| Compound | Space group | System | Method | Remark | Result |
|---|---|---|---|---|---|
| NaSrRhF6 | #149 | +0.8% biaxial strain in the (0001) plane | r²SCAN | - | calculated band gap 2.67 eV |
| Cd3Hg2S5 | Imm2 | +0.75% biaxial strain in the (001) plane | HSE06 | - | volume 25.9 Å³/atom |
| PbTe (lead telluride) | #194 | -2% uniaxial strain along [0001] | GFN1-xTB (tight binding) | - | energy relative to the unstrained cell 2.141 meV/atom; uniaxial stress, positive in tension -1.119 GPa |
| V3Te4Se2 | #156 | - | HSE06+D3(BJ) | - | net magnetic moment 0.34 μB/atom |
| Ga3B3As4Bi2 | P3m1 | on the lattice of Ga3B3As4Sb2 | r²SCAN | - | mean distance to the nearest neighbour 2.243 Å; mean distance from the Bi site to its first shell of neighbours 2.347 Å |
| ZrAgSi | I4/mmm | - | MACE-MPA-0 (machine-learned potential) | - | formation energy -0.49 eV/atom |
| BaFeS2O8 | #164 | +1.5% uniaxial strain along [0001] | r2SCAN0 | - | net magnetic moment 0.33 μB/atom |
| Hg4SrAs2 | #166 | -1.6% uniaxial strain along [11-20] | PBEsol | - | density of states within about 0.2 eV of the Fermi level 0.304 states/eV per atom; uniaxial stress, positive in tension -0.402 GPa |
| Ba2CdH6 | #139 | - | LDA (VWN) | doubtful | hole mass (harmonic mean over directions) 0.257 m_e |
| CsMg3ZnPAs2 | Pmm2 | -1% biaxial strain in the (010) plane | LDA | - | hole mass (harmonic mean over directions) 0.377 m_e |
| LuWN3 | R3c | - | HSE06 | - | calculated band gap 2.58 eV |
| LaZnAl | #186 | +2.25% shear strain between [11-20] and [1-100] | PBEsol | - | energy relative to the unstrained cell 1.503 meV/atom; shear stress 0.927 GPa |